Computed values

At the PBE0-D3(BJ)//ωB97X-D3(BJ) level, the gas-phase dissociative ionization e⁻ + SiEt(NMe2) → SiEt⁺ + NMe2 + 2 e⁻ (remark: not checked against measurements) shows a thermodynamic energy threshold E_thr at 0 K of 10.65 eV.

At the r2SCAN-D4//ωB97X-D3(BJ) level, the gas-phase dissociative electron attachment e⁻ + MgCpBr → MgCp⁻ + Br (remark: not checked against measurements) shows a thermodynamic energy threshold E_thr at 0 K of 3.53 eV.

According to B2GP-PLYP-D3(BJ)//ωB97X-D3(BJ), the gas-phase dissociative ionization e⁻ + ScCl3(OMe2) → ScCl3⁺ + Me2O + 2 e⁻ (remark: not checked against measurements) has a thermodynamic energy threshold E_thr at 0 K of 12.54 eV.

According to PBE0-D3(BJ)//ωB97X-D3(BJ), the electron-attachment-induced cleavage of vapor-phase SiOFBr into neutral SiOF and the atomic bromine anion (remark: not checked against measurements) has a thermodynamic energy threshold E_thr at 0 K of 0.37 eV.

At the r2SCAN-D4//ωB97X-D3(BJ) level, the polar dissociation of an isolated OsO2Cl molecule to OsOCl⁺ and O⁻ by electron impact (remark: not checked against measurements; a ground state's spin is unsure) shows a thermodynamic energy threshold E_thr at 0 K of 14.03 eV.

At the r2SCAN-D4//ωB97X-D3(BJ) level, the reaction AsI2(g) + e⁻ → AsI⁺(g) + I(g) + 2e⁻ (remark: not checked against measurements) shows a thermodynamic energy threshold E_thr at 0 K of 10.54 eV.

At the B2GP-PLYP-D3(BJ)//ωB97X-D3(BJ) level, the gas-phase ion-pair formation e⁻ + CF2=CFCH=CH2 → CH2CCFCF2⁺ + H⁻ + e⁻ (parent molecule: 1,1,2-trifluoro-1,3-butadiene) (remark: not checked against measurements) shows a thermodynamic energy threshold E_thr at 0 K of 11.40 eV.

According to PBE0-D3(BJ)//ωB97X-D3(BJ), the gas-phase dissociative electron attachment e⁻ + TeH(vinyl) → Te(vinyl)⁻ + H (remark: not checked against measurements) has a thermodynamic energy threshold E_thr at 0 K of 0.69 eV.

According to PBE0-D3(BJ)//ωB97X-D3(BJ), the gas-phase dissociative electron attachment e⁻ + BCl2(acac) → BCl(acac) + Cl⁻ (acac: acetylacetonato) (remark: not checked against measurements) has a thermodynamic energy threshold E_thr at 0 K of -0.25 eV.

According to ωB97M-V//ωB97X-D3(BJ), the gas-phase dissociative electron attachment e⁻ + RuO2Br → RuO2⁻ + Br (remark: not checked against measurements; unsure, as CCSD(T) disagrees) has a thermodynamic energy threshold E_thr at 0 K of 0.19 eV.

According to r2SCAN-D4//ωB97X-D3(BJ), the process BF2(OH)(g) + e⁻ → BF(OH)(g) + F⁺(g) + 2e⁻ (remark: not checked against measurements) has a thermodynamic energy threshold E_thr at 0 K of 24.60 eV.

According to PBE0-D3(BJ)//ωB97X-D3(BJ), the polar dissociation of an isolated SeO3 molecule to SeO2⁺ and O⁻ by electron impact (remark: not checked against measurements) has a thermodynamic energy threshold E_thr at 0 K of 12.20 eV.

At the CCSD(T)//ωB97X-D3(BJ) level, the gas-phase dissociative electron attachment e⁻ + Al(SiH3)Cl2 → AlCl2⁻ + SiH3 (remark: not checked against measurements) shows a thermodynamic energy threshold E_thr at 0 K of 0.69 eV.

According to CCSD(T)//ωB97X-D3(BJ), neutral pyridine loss from gaseous InH3(py) upon electron attachment to give InH3⁻ (py: pyridine) (remark: not checked against measurements) has a thermodynamic energy threshold E_thr at 0 K of 0.31 eV.

According to ωB97M-V//ωB97X-D3(BJ), the gas-phase ion-pair formation e⁻ + SiH2(OSiH3) → SiH(OSiH3)⁺ + H⁻ + e⁻ (remark: not checked against measurements) has a thermodynamic energy threshold E_thr at 0 K of 9.91 eV.

At the CCSD(T)//ωB97X-D3(BJ) level, the gas-phase ion-pair formation e⁻ + InMe2(CF3) → InMe2⁺ + CF3⁻ + e⁻ (remark: not checked against measurements) shows a thermodynamic energy threshold E_thr at 0 K of 6.93 eV.

At the r2SCAN-D4//ωB97X-D3(BJ) level, the gas-phase ion-pair formation e⁻ + InMe(NMe2) → InMe⁺ + NMe2⁻ + e⁻ (remark: not checked against measurements) shows a thermodynamic energy threshold E_thr at 0 K of 7.91 eV.

At the B2GP-PLYP-D3(BJ)//ωB97X-D3(BJ) level, the reaction SiHClI2(g) + e⁻ → SiClI2⁺(g) + H(g) + 2e⁻ (remark: not checked against measurements) shows a thermodynamic energy threshold E_thr at 0 K of 10.87 eV.

At the PBE0-D3(BJ)//ωB97X-D3(BJ) level, the reaction GeCl3(NiPr2)(g) + e⁻ → GeCl2(NiPr2)⁺(g) + Cl(g) + 2e⁻ (remark: not checked against measurements) shows a thermodynamic energy threshold E_thr at 0 K of 10.79 eV.

According to CCSD(T)//ωB97X-D3(BJ), the gas-phase dissociative electron attachment e⁻ + SnMe2(NH2) → SnMe(NH2)⁻ + CH3 (remark: not checked against measurements) has a thermodynamic energy threshold E_thr at 0 K of 0.83 eV.

At the ωB97M-V//ωB97X-D3(BJ) level, the gas-phase dissociative ionization e⁻ + SbH2Br → SbHBr⁺ + H + 2 e⁻ (remark: not checked against measurements) shows a thermodynamic energy threshold E_thr at 0 K of 11.00 eV.

According to PBE0-D3(BJ)//ωB97X-D3(BJ), the gas-phase dissociative ionization e⁻ + Ti(SiMe3)Cl3 → Ti(SiMe3)Cl2⁺ (rearranged) + Cl + 2 e⁻ (remark: not checked against measurements; a ground state's spin is unsure) has a thermodynamic energy threshold E_thr at 0 K of 11.11 eV.

At the B2GP-PLYP-D3(BJ)//ωB97X-D3(BJ) level, the gas-phase dissociative ionization e⁻ + NHiPr → NiPr⁺ (rearranged) + H + 2 e⁻ (parent molecule: isopropylaminyl radical) (remark: not checked against measurements) shows a thermodynamic energy threshold E_thr at 0 K of 9.96 eV.

According to ωB97M-V//ωB97X-D3(BJ), the gas-phase reaction e + CF3CN → CN⁺ + CF3 + 2e (parent molecule: trifluoroacetonitrile) has a thermodynamic energy threshold E_thr at 0 K of 18.95 eV.